DFT results

BaCaY4O8 (space group F-43m) by BEEF-vdW → effective mass of electrons 0.47 m0
PtSnS (space group Pca21) by PBEsol → effective mass of electrons 0.21 m0
Ti2N2O (space group Cmc21) by mBJ → effective mass of electrons 1.06 m0
Li2Lu2STe3 (space group C2) by r2SCAN+D3(BJ)-ATM → effective mass of electrons 0.77 m0
MgZn3STe3 (space group Pmm2) by SCAN → effective mass of electrons 0.15 m0
CuAlSiSe4 (space group I-4) by LDA → effective mass of electrons 0.21 m0
KLiTlTaSe4 (space group I222) by TM (remark: doubtful) → effective mass of electrons 0.89 m0
HgZnSSe (space group Cm) by r2SCAN → effective mass of electrons 0.08 m0
SrCuAgSiSSe3 (space group P1) by PBEsol → effective mass of electrons 0.22 m0
Ca2ZnO3 (space group Cmc21) by PBEsol → effective mass of electrons 0.41 m0
AlGa2SbO7 (space group Cm) by optB88-vdW → effective mass of electrons 0.34 m0
CdZn4O5 (space group I-4m2) by r2SCAN → effective mass of electrons 0.14 m0
Ca2HgO2Cl2 (space group C2/m) by PBEsol → effective mass of electrons 0.62 m0
NaGaGeSe2S2 (space group C2) by PBEsol → effective mass of electrons 0.36 m0
AgGaSiSe4 (space group I-4) by r2SCAN → effective mass of electrons 0.22 m0
Ga2Se2S (space group Cm) by LDA → effective mass of electrons 0.20 m0
InAlS3 (space group R3c) by r2SCAN → effective mass of electrons 0.17 m0
Cs2TiBr5I (space group I4mm) by optPBE-vdW (remark: doubtful) → effective mass of electrons 2.19 m0
GaAl4N2P3 (space group I-4m2) by HLE17 → effective mass of electrons 0.18 m0
CaMgAsCl (space group R-3m) by r2SCAN+D3(BJ) → effective mass of electrons 0.42 m0
CsZnInBr2Cl4 (space group C2) by PBEsol → effective mass of electrons 0.64 m0
Rb2BaCd2O4 (space group C2/m) by r2SCAN → effective mass of electrons 0.44 m0
CsMgAs (space group P4/nmm) by r2SCAN → effective mass of electrons 0.42 m0
W4Se5STe2 (space group Cm) by r2SCAN+rVV10 → effective mass of electrons 0.45 m0